Calculated properties

In_Si in free-standing monolayer WSi₂N₄ by r2SCAN+rVV10 + spin-orbit coupling (remark: an unsure charge correction; such values missed their lab check) => (1-/2-) level relative to the valence band maximum 2.36 eV, (1-/2-) level's depth below the conduction band minimum -0.13 eV, Fermi-level position of the -1/-2 charge-state transition, with the vacuum level as zero -2.86 eV
rhombohedral bismuth(III) selenide (space group R-3m), P interstitial (Pᵢ) by hybrid DFT (HSE06) (remark: a lower state may be missing; spin-orbit coupling matters here, and is left out; a charge may not be stable; an unsure finite-size correction; this method missed its lab check) => (5+/3+) level relative to the valence band maximum 0.28 eV, (5+/3+) level's depth below the conduction band minimum 0.56 eV